Calculated properties

formula & symmetry & system & theory & nitrogen–oxygen bond distance in the defect center [Å] \\
\hline
monoclinic HfO$_{2}$ & P2$_{1}$/c & $\mathrm{Mg_{Hf}}$–$\mathrm{N_{O}}$ center, charge 0, at a 3-fold site of O, C1 symmetry & RPBE at r2SCAN's lattice & 1.390 \\